{"compound": "TaMoN2", "space_group": "P3m1", "system": "neutral Mo-on-Ta antisite (site 1 of 2), 32-atom cell, from the pure elements", "method": "DFT-PBEsol", "defect formation enthalpy ΔHf [eV]": 0.91}
{"compound": "hexagonal NbWAlC", "space_group": "P-6m2, #187", "system": "neutral missing W atom, 32-atom cell, from the pure elements", "method": "DFT-r2SCAN", "defect formation enthalpy ΔHf [eV]": 1.13}